{"compound": "ordered BeCd₀.₂₅Zn₀.₇₅Te₂", "space_group": "P3m1", "system": "neutral beryllium vacancy (V_Be) (site 1 of 4), 48 atoms/cell", "method": "r2SCAN meta-GGA", "mean radial shift ⟨Δr⟩ of the defect's first neighbours (negative if inward) [Å]": 0.086, "largest displacement magnitude among host-lattice atoms [Å]": 0.208}
{"compound": "Sc₆NiZn₅", "space_group": "Cmmm", "system": "(010)-oriented surface, 6.9 Å thin film", "method": "r2SCAN meta-GGA", "DOS near E_F (about ±0.2 eV) [states/eV per atom]": 1.030}
{"compound": "Cs₄MgAs₂", "space_group": "R3̄m", "method": "PET-OMAD-S+D3(BJ) (machine-learned potential)", "E_form [eV/atom]": -0.4}
{"compound": "NbV₃Rh₄In₂", "space_group": "Amm2", "method": "HSE06 hybrid DFT", "E_form [eV/atom]": -0.5}
{"compound": "HfGa3", "space_group": "Fmmm", "method": "HSEsol", "calculated band gap E_g [eV]": 0.0}
{"compound": "ordered Ga₀.₂₅Al₀.₇₅As₀.₂₅Sb₀.₇₅", "space_group": "P3m1", "system": "(112̄0)-oriented surface, 10.7 Å thin film", "method": "GGA-PBEsol", "IP [eV]": 5.0}
{"compound": "MgAuBiTe₃", "space_group": "P2₁/m", "method": "optB86b-vdW", "DOS near E_F (about ±0.4 eV) [states/eV per atom]": 0.235}
{"compound": "thortveitite (Sc₂Si₂O₇)", "system": "palladium atom occupying a scandium lattice site (Pd_Sc), 16.7% Pd doping", "method": "GGA-PBEsol", "total spin moment per cell [μ_B]": 1, "maximum atom-resolved spin moment [μ_B]": 0.573}
{"compound": "SrIrGaO₆", "space_group": "P312", "system": "(112̄0)-oriented surface, 10.3 Å thin film", "method": "r2SCAN meta-GGA", "surface energy γ [J/m²]": 0.7}
{"compound": "Ga₁₄Se₇Bi₂Te₁₂", "space_group": "P1", "system": "intermediate pair", "method": "MACE-MPA-0+D3(BJ) (machine-learned potential)", "E_int of the pair (< 0 for attraction) [eV]": 0.046}
{"compound": "ZrTaN3", "space_group": "Pnma", "system": "(001) surface, 12.0 Å film", "method": "HLE17", "E_vac − E_CBM [eV]": 5.6}
{"compound": "Ca₂MoO₅", "space_group": "C2", "method": "GGA-PBEsol", "remark": "doubtful", "hole effective mass (harmonic mean over directions) [mₑ]": 2.366}
{"compound": "ScAuAg", "system": "thin film exposing the (110) face, thickness ≈ 7 Å, Cu substituted for the outermost Ag", "method": "GGA-PBEsol", "calculated band gap E_g [eV]": 0.0}
{"compound": "Cu₄Rh₂Ti₅Al", "space_group": "I4mm", "method": "r2SCAN meta-GGA", "average volume per atom [Å^3/atom]": 14}
{"compound": "Mn₃Fe₃Ni₄", "space_group": "P4/mmm", "system": "(110)-oriented surface, 5.2 Å thin film", "method": "MEAM (force field)", "surface energy γ [J/m²]": 1.9}
{"compound": "Al₃N₂As", "space_group": "P3m1", "system": "neutral lithium at an interstitial site (Liᵢ), relative to the pure elements, supercell of 36 atoms", "method": "GGA-PBEsol", "ΔE_f [eV]": -0.1}
{"compound": "ScRh₂Pt", "space_group": "P4/mmm", "system": "hafnium atom occupying a scandium lattice site (Hf_Sc), site fraction 1/8", "method": "r2SCAN meta-GGA", "remark": "doubtful", "substitution energy E_sub [eV]": -0.4}
{"compound": "NiWO4", "space_group": "P2/c", "system": "Sb substituting for W, 1 in 4", "method": "r2SCAN meta-GGA", "remark": "not the ground state", "unit-cell parameter a [Å]": 4.557, "b lattice parameter [Å]": 5.629, "unit-cell edge length c [Å]": 4.929, "⟨d_NN⟩ (dopant site, 6-fold coordination) [Å]": 2.001, "ΔV_atom/V_atom [%]": -0.598}
{"compound": "Hf2Al2Si2C5", "space_group": "R3m", "system": "Cd substituting for Al (3-fold site), 1 in 8", "method": "PET-OMat-S (machine-learned potential)", "substitution energy E_sub [eV]": 4.2}
{"compound": "ordered Ga₀.₅Al₀.₅Se₀.₅S₀.₅", "space_group": "P3m1", "method": "r2SCAN meta-GGA", "hole effective mass (harmonic mean over directions) [mₑ]": 0.584}
{"compound": "ordered Sn₀.₈Ge₀.₂Se₂", "space_group": "C2/m", "method": "rVV10", "average volume per atom [Å^3/atom]": 26}
{"compound": "CdCN₂", "space_group": "R3̄m", "system": "selenium atom occupying a cadmium lattice site (Se_Cd), site fraction 1/8", "method": "GGA-PBEsol", "calculated largest E_g near the Fermi energy [eV]": 1.828, "calculated HOMO-LUMO gap [eV]": 1.828}
{"compound": "Ni2TeSe3", "space_group": "R-3m", "system": "sheet, 2 layers", "method": "rVV10", "calculated band gap E_g [eV]": 0.0}
{"compound": "AgZnTe2", "space_group": "I-42d", "system": "(110) surface, 8.8 Å film", "method": "r2SCAN meta-GGA", "DOS near E_F (about ±0.2 eV) [states/eV per atom]": 0.642}